Bi$_{2}$SeS$_{2}$ [#62] by Meep, on r²SCAN with the gap of HSE06 → wire-grid extinction ratio at 365 nm 53.5 dB, wire-grid transmittance at 365 nm 55 %
CaNi3CoO8 [R-3m] by Meep, on r²SCAN+U → wire-grid extinction ratio at 365 nm 18.5 dB, wire-grid transmittance at 365 nm 68 %
LaRhWO6 [C2/m] by Meep, on r²SCAN+U with the gap of HSE06 → wire-grid extinction ratio at 365 nm 3.0 dB, wire-grid transmittance at 365 nm 92 %
BaSrCu2As2 [P-3m1] by Meep, on r²SCAN → wire-grid extinction ratio at 365 nm 20.8 dB, wire-grid transmittance at 365 nm 66 %
Tc$_{3}$O$_{8}$ [#65], gap: HSE06, wavelength: 365, period: 100, width: 30, height: 150 by Meep, on r²SCAN → wire-grid extinction ratio at 365 nm 22.3 dB, wire-grid transmittance at 365 nm 66 %
Ru$_{8}$Zn$_{3}$Te$_{19}$ [#31], gap: own, wavelength: 365, period: 100, width: 30, height: 150 by Meep, on r²SCAN+rVV10 → wire-grid extinction ratio at 365 nm 46.6 dB, wire-grid transmittance at 365 nm 61 %
IrSiTe$_{3}$ [#148] by Meep, on r²SCAN with the gap of HSE06 → wire-grid extinction ratio at 365 nm 46.1 dB, wire-grid transmittance at 365 nm 59 %
Ru$_{4}$TiSc$_{3}$ [#229], gap: HSE06, wavelength: 365, period: 100, width: 30, height: 150 by an index that was given by hand (remark: with an index that was given by hand) → wire-grid extinction ratio at 365 nm 49.4 dB, wire-grid transmittance at 365 nm 60 %, film's refractive index n at 365 nm 3.78, film's extinction coefficient k at 365 nm 2.36
trigonal SnMgBi2S5 [P3m1, #156] by Meep, on r²SCAN with the gap of HSE06 → wire-grid extinction ratio at 365 nm 46.2 dB, wire-grid transmittance at 365 nm 55 %
Mg2Hf3TiCo2Ni4Sb6 [P3m1] by Meep, on r²SCAN with the gap of HSE06 → wire-grid extinction ratio at 365 nm 46.6 dB, wire-grid transmittance at 365 nm 61 %
half-Heusler PtScSb [#216] by Meep, on r²SCAN with the gap of HSE06 → wire-grid extinction ratio at 365 nm 39.8 dB, wire-grid transmittance at 365 nm 63 %
2H-MoS2 [P63/mmc], gap: G0W0, wavelength: 365, period: 100, width: 30, height: 150 by Meep, on r²SCAN+rVV10 with the gap of G0W0@r²SCAN → wire-grid extinction ratio at 365 nm 46.6 dB, wire-grid transmittance at 365 nm 61 %
ZrRu$_{2}$Sb [#139] by Meep, on r²SCAN → wire-grid extinction ratio at 365 nm 44.2 dB, wire-grid transmittance at 365 nm 62 %
OsRuNbEr [#216] by Meep, on r²SCAN → wire-grid extinction ratio at 365 nm 43.7 dB, wire-grid transmittance at 365 nm 62 %
InIr$_{4}$Sc$_{3}$ [#229] by Meep, on r²SCAN → wire-grid extinction ratio at 365 nm 24.2 dB, wire-grid transmittance at 365 nm 67 %
oP10-chromium tetraboride by Meep, on r²SCAN → wire-grid extinction ratio at 365 nm 33.3 dB, wire-grid transmittance at 365 nm 64 %